Simulation summary

We ran DFT (r2SCAN) on diffusion of interstitial N in tungsten disilicide (I4/mmm) (at the highest saddle for diffusion within the (001) plane, N next to 2 Si and 2 W) and found that its Bader charge of N is -1.97 e and its Bader volume of N is 9.8 Å³. When Ce-substituted ZnO in the rocksalt structure (cation-site occupancy: 4.17% Ce, 4.17% compensating vacancies) (stress-free, one quasi-random Zn44Ce2O48 cell) is calculated with r2SCAN+rVV10 (remark: not checked against measurements), the lattice constant a is 4.282 Å. We ran DFT (r2SCAN) on an In atom (neighbours O at 2.09, 2.10, 2.12 and 2.14 Å; nearest metal Ga at 3.00 Å; 2.56 Å from the defect) at an O vacancy with one H 3.9 Å away (charge 0; as H on metal; the missing O was bonded to 1 In and 2 Ga; the metals nearest to the vacant site are Ga at 1.4 Å, In at 2.2 Å, In at 2.5 Å, In at 2.6 Å and In at 3.6 Å) in amorphous In-Ga-O with In:Ga = 3:1 (remark: not checked against measurements; a learned potential made the glass; this method's Ga and In couplings were 30 to 70% too small in two measured radicals; the isotropic part lacks core polarization; this form is never the stable one in HSE06) and found that its isotropic ¹¹⁵In hyperfine coupling is 252 MHz, its principal ¹¹⁵In hyperfine value (smallest in size) is 233 MHz, its principal ¹¹⁵In hyperfine value (middle in size) is 235 MHz and its principal ¹¹⁵In hyperfine value (largest in size) is 287 MHz. When the reaction Ru(Me-amd)2(CO)2* → Ru(Me-amd)(CO)2* + Me-amd* on Ru/Si-terminated CsCl-type RuSi(110) (Me-amd: N,N'-dimethylacetamidinate) is calculated with r2SCAN+rVV10//rev-vdW-DF2 (remark: this method puts whole depositions too far uphill), the reaction energy (each species adsorbed separately) is -2.81 eV. When an O vacancy near the interface of Al2O3 on Ge(001) (6.0 Å into the amorphous Al2O3 from interface 1, the upper (001) face of Ge against Al2O3, at a site bonded to 3 Al, Fermi level at the VBM of Ge, against O2 molecules) is calculated with DFT (r2SCAN) (remark: one site in one model; includes a wider rearrangement of the stack; not checked against measurements), the formation energy (charge +1) is 5.73 eV and the formation energy (charge 0) is 6.88 eV. We ran HSE06-D3(BJ)//r2SCAN+rVV10 on the reaction SnCl3* + H* → SnCl2* + HCl(g) (elimination from an adsorbed fragment; the group's Cl leaves with the other site's H) at two bonded surface atoms (Ge-SnCl3 and Ge-H) on otherwise hydrogen-terminated Ge(110) surface (1.36 nm² cell) (remark: not checked against measurements; no saddle was found; the path's product lies well above the lowest) and found that its activation barrier is 2.04 eV. We ran r2SCAN+rVV10 on the band of the bend of OH bonded to two Al (the 3rd highest in wavenumber of 4 such; one mode per cell) at the reacting site after the step O-H* + HfCl4 → O-HfCl3* + HCl on amorphous Al2O3 with 7.2 OH per nm² (1.1 nm² cell) (remark: not checked against measurements; one small patch, and a learned potential made the glass; other bonds also changed, which the equation doesn't show; the product may have lower forms) and found that its infrared intensity (per cell, field normal to the surface) is 17 km/mol. When the first transition state in the aqueous cleavage of the Ge-O bond of Ge(OH)3-OH by acid hydrolysis with H3O⁺ (3 further explicit waters, etchant at 1 mol/L, associative path; at this point: Ge-O forms and H transfer) is calculated with ωB97M-V/SMD//B3LYP-D4, the Ge-O Wiberg bond order (bond to the leaving group) is 0.56, the intrinsic atomic orbital charge on the central Ge is 1.75 e, the intrinsic atomic orbital charge on the leaving O is -0.76 e and the Ge-O Wiberg bond order (forming bond) is 0.30. We ran rev-vdW-DF2//r2SCAN+rVV10 on the Al(100) surface carrying 3.1 adsorbed bromine atoms per nm², with no termination before adsorption (1.27 nm² cell) (remark: a rebuilt layer, which a real surface needn't reach; r2SCAN+rVV10 missed its lab check on level shifts) and found that its work function is 5.08 eV and its change in work function from the unmodified surface is 0.64 eV. We ran PBEsol ΔSCF on r2SCAN+rVV10 geometries on an O atom (bonded to C) of intact adsorbed CO on TiN(111), with a full layer of NH in the places of the next N (coverage 1.08 per nm²) (remark: its lab check passed, but had no case like this; an idealized termination; a bond of the surface opens; the hole is probably overscreened in this small cell) and found that its core-level O 1s binding energy (from the Fermi level, calibrated to one measured line) is 533.65 eV. When diffusion of interstitial P in rhodium silicide (Pnma) (at rest P takes a site of Si and pushes that atom out, at the highest saddle for diffusion along [010], P next to 6 Rh and 4 Si, host Si displaced off the lattice sites) is calculated with DFT (r2SCAN), the vibrational energy ħω of P in the fixed host (lower of two modes across the path) is 43 meV and the vibrational energy ħω of P in the fixed host (higher of two modes across the path) is 47 meV. When the SiON wet-etch step in which F⁻ cleaves the Si-O bond of the model cluster Si(OH)₃-OSi(NH₂)₃ in water (3 further explicit waters, etchant at 1 mol/L, associative path) is calculated with ωB97M-V/C-PCM//B3LYP-D4 (remark: this method missed its lab check), the Gibbs energy barrier at 25 °C (largest rise from the reactants or any minimum reached first) is 58.5 kJ/mol and the log10 of the Eyring rate per bond in s⁻¹ (25 °C, 1 mol/L of etchant) is 2.6. When an O atom (bonded to 1 In, 1 Ga and 1 Zn; 2.54 Å from the defect) at interstitial H (charge +1; as a hydroxyl; nearest metals Zn at 2.5 Å, Zn at 2.5 Å, Ga at 2.5 Å, In at 2.7 Å and In at 3.2 Å) in a-In–Ga–Zn–O with cation ratio In:Ga:Zn = 2:1:2 is calculated with HSE06 on r2SCAN geometries (remark: such values missed their lab check; a learned potential made the glass), the quadrupole coupling C_Q of ¹⁷O is 6.54 MHz. When (Mg, Ti) co-doped layered hexagonal GaN with 8.33% Mg and 8.33% Ti on the cation sites, layers held flat (clamped to the wurtzite phase's (0001) plane at +2% biaxial strain, one quasi-random Ga40Mg4Ti4N48 cell) is calculated with HSE06 on r2SCAN+rVV10 geometries (remark: not checked against measurements), the highest filled level relative to the wurtzite film's (aligned at the anions) is 0.52 eV and the lowest empty level relative to the wurtzite film's (aligned at the anions) is 0.26 eV. When the reaction Ga* + 3 F* + 3 NH3(g) → Ga vacancy + Ga(NH2)3(g) + 3 HF(g) at a top Ga atom (originally bonded to 3 F and 2 O) on fluorinated β-Ga₂O₃(010), θ(F) = 11.6 nm⁻² (1.37 nm² cell) is calculated with r2SCAN+rVV10 (remark: this method missed its lab check on which materials etch; the surface is metastable, as it has a lower form), the overall reaction energy per atom removed is 6.42 eV. We ran transition-state theory on r2SCAN+rVV10 on the reaction Si-O + H2S → Si-SH + H-O of one molecule with one Si-O bond in SiOCN (amorphous, 11 at% H, model formula Si₄₀O₄₀N₁₈C₁₀H₁₄) (at one 1.63 Å bond picked for a low transition state, with the attacked Si bonded to 4 O, and the leaving O to 2 Si at an angle of 156° to the bond) (remark: not checked against measurements; the glass is a bond-switching model; may be several orders of magnitude too high; no tunnelling or back reaction) and found that its log10 of the rate constant in s⁻¹ (once the molecule is beside the bond, 25 °C) is -15.3 and its log10 of the rate per bond in s⁻¹ (in equilibrium with the gas at 1 bar, 25 °C) is -15.3. We ran r2SCAN+rVV10 on Pb adatom on a free-standing 1T-HfSe₂ monolayer containing a single top-layer Se vacancy (remark: this method missed its lab check) and found that its binding energy (at its deepest site, against the free atom, positive if bound) is 2.90 eV, its energy relative to bulk Pb (at its deepest site) is 0.20 eV and its energy relative to an adatom on the pristine sheet (at its deepest site) is -1.05 eV. We ran PBE0-D3(BJ)/SMD//B3LYP-D4 on the conversion of H₂O₂ + Sn(OH)₃(OSnF(OH)₂) to SnF(OH)₂(OOH) + Sn(OH)₄ in water (undissociated molecules at 1 mol/L in pure water, no explicit solvent) (remark: checked against only a few measurements) and found that its Gibbs energy of reaction at 25 °C is 18.0 kJ/mol. When the reaction Cl* + H* → HCl(g) (recombinative desorption) at two top atoms that face each other across a trough (Si-Cl and Ge-H) on otherwise hydrogen-terminated Si(110) surface (1.25 nm² cell) is calculated with RPBE//r2SCAN+rVV10 (remark: not checked against measurements), the reaction energy (to the separated products) is 2.29 eV, the reaction energy (to the adsorbed products, before desorption) is 2.32 eV and the desorption energy of the gaseous product is -0.03 eV. We ran CCSD(T)//ωB97X-D3(BJ) on the gas-phase dissociative ionization e⁻ + InMe(OSiMe3) → In(OSiMe3) + CH3⁺ + 2 e⁻ (remark: not checked against measurements) and found that its thermochemical threshold energy at 0 K is 10.30 eV. When an Al–Si defect pair (Al_Hf–Si_Hf) in polar orthorhombic hafnium oxide (Pca2₁) (charge -1, C1 symmetry, local vibrational mode: the highest of 3, mainly a stretch of O-Si) is calculated with PBEsol at r2SCAN's lattice (remark: its lab check passed, but had no case like this), the harmonic wavenumber is 883 cm-1. We ran DFT (r2SCAN) on a Zn atom (bonded to 5 O at 1.97 to 2.14 Å) in amorphous In-Zn oxide (In:Zn = 2:1) (defect-free, quenched sample 3) (remark: such values missed their lab check; a learned potential made the glass) and found that its quadrupole coupling C_Q of ⁶⁷Zn is 10.3 MHz and its field-gradient asymmetry η is 0.75. When F on O's site next to Ga on Zr's site in monoclinic ZrO2 (P21/c) (charge -1, spin 1/2, on the O site with 3 Zr at a mean 2.09 Å, about C1 symmetry, nucleus: Zr with 7 O at 2.03 to 2.30 Å, 3.44 Å from the atom with the most spin) is calculated with r2SCAN on HSE06 geometries (remark: this charge is never the stable one; the isotropic part is numerically unsure by about 3 MHz; the isotropic part lacks core polarization; in a test radical the isotropic part was over 25% off the all-electron value), the isotropic ⁹¹Zr hyperfine coupling a is 5.10 MHz. We ran RPBE on r2SCAN geometries on Rh migration by the vacancy mechanism in ZrSi2 (Cmcm) (on Si's site, paired with a vacancy of Si, axes c < a < b) (remark: not checked against measurements; activation energies built on it missed their lab check) and found that its migration barrier (within the (010) plane) is 1.31 eV, its upper bound on the migration barrier (in all three dimensions) is 1.80 eV and its top of the highest hop in which the guest moves (above the lowest guest-vacancy pair) is 1.33 eV.